Calculated properties

The (01-11) surface of magnesium zinc antimonide Mg2ZnSb2 in P3m1, #156 (outermost layer Sb, subsurface Mg, from the bulk band edges) was studied in r²SCAN, where its ionization potential equals 4.61 eV. In experiments on HgTe (F-43m), the ionisation energy is 5.5 eV (photoelectric threshold). Within r2SCAN+rVV10, the (11-20) surface of HgTe in P3221 (ending in Hg (out of 3 Hg) over 2 Te and 3 Hg, from the bulk band edges) is found to have an ionization potential of 4.91 eV. BeGeAs2(1 1 0) surface in I-42d, #122 (outermost layer As, subsurface BeGe, from the bulk band edges) was studied in r²SCAN, where its ionization potential equals 5.18 eV. The (1 1 -1) surface of silver copper iron fluoride Ag2CuFeF7 in C2/c, #15 (outermost layer F, subsurface F and F, from the bulk band edges) was studied in HSE, where its ionization potential equals 8.39 eV. The (24-1) surface of Zn2WO4 in C2/c (ending in half a plane of O over Zn, ZnWO2, half a plane of O and 2 O, from the bulk band edges) was studied in HSE, where its ionization potential equals 5.90 eV. Ba2CuSi2O7(0 0 1) surface in P-421m, #113 (outermost layer 2 Ba, subsurface 2 O, from the bulk band edges) was studied in HSE, where its ionization potential equals 3.62 eV. The (1 0 2) surface of magnesium zinc selenide MgZnSe2 in I-42d, #122 (outermost layer MgZnSe2, subsurface MgZnSe2, from the bulk band edges) was studied in HSE, where its ionization potential equals 6.53 eV. Within r2SCAN+rVV10, the (111) surface of RbInS2 in C2/c (ending in In over 2 Rb, from the bulk band edges) is found to have an ionization potential of 4.97 eV. Within HSE, the (0 0 1) surface of yttrium copper sulfide YCuS2 in Pnma, #62 (outermost layer Cu, subsurface a half-occupied layer of S and 2 Y, from the bulk band edges) is found to have an ionization potential of 6.12 eV. Within r2SCAN+U, the (0 1 3) surface of barium neodymium cobalt oxide BaNd2CoO5 in Immm, #71 (outermost layer CoO, subsurface O, from the bulk band edges) (remark: 4f levels left out) is found to have an ionization potential of 4.33 eV. Within r2SCAN+U, the (1 0 0) surface of barium chromium oxide Ba2CrO4 in Pnma, #62 (outermost layer O (out of BaO), subsurface Ba (out of BaO) and Ba, from the bulk band edges) is found to have an ionization potential of 2.74 eV. lithium scandium tetrafluoride(0 0 1) surface in I41/a, #88 (outermost layer 2 F, subsurface LiSc, from the bulk band edges) was studied in r²SCAN, where its ionization potential equals 10.04 eV.